Simulation summary

Co at the symmetric Σ7 (21-30)[0001] tilt GB in hexagonal close-packed Ru (1.64 solute atoms per nm²) was studied in r2SCAN meta-GGA (remark: this method missed its lab check), where its segregation energy at the most favorable segregation site, referenced to the lowest-energy bulk Ru site (negative means segregation is favorable) equals -0.58 eV.